First-principles data

DFT-r2SCAN run on PtSSe, two-dimensional structure (remark: doubtful) finished: CBM depth below vacuum = 4.9 eV